compound	space group	case	theory	remark	result
hexagonal Ni₇Al₂Ge₂	P-6m2, #187	-	vdW-DF	doubtful: it includes the strain energy of another functional's geometry	E_form -0.28 eV per atom
rhombohedral NaLiTa₂O₆	R3, #146	-0.75% uniaxial strain along [0001]	MACE-MPA-0 (machine-learned potential)	-	E_strain 0.364 meV per atom; applied uniaxial stress (σ > 0 for tension) -1.327 GPa
wurtzite silicon carbide	-	-1% uniaxial strain along [0001]	non-SCC DFTB (tight binding)	-	E_strain 1.738 meV per atom; applied uniaxial stress (σ > 0 for tension) -5.389 GPa
trigonal PbSiC₂	P3m1, #156	-1.5% biaxial strain in the (10-10) plane, other dimensions held	HSE06@PBE	-	computed VBM–CBM gap 1.49 eV
rhombohedral Mg₃SiO₅	R3m, #160	-	GGA-PBE	-	mass per unit volume 2.986 g/cm³; nearest-neighbor distance averaged over all atoms 1.833 Å; lattice parameter a 6.573 Å; c-axis lattice parameter 24.21 Å; mean Mg-site bond distance (CN = 6) 2.198 Å
monoclinic MgCdPb₂O₄	Pm, #6	+5.4% shear strain between [001] and [010]	mBJ	-	electron effective mass 0.65 m0
orthorhombic InCuO	Cmme, #67	-	r²SCAN	-	E_form -0.56 eV per atom
trigonal InBAlN₃	P3m1, #156	-	HSE06@PBE	-	computed VBM–CBM gap 1.41 eV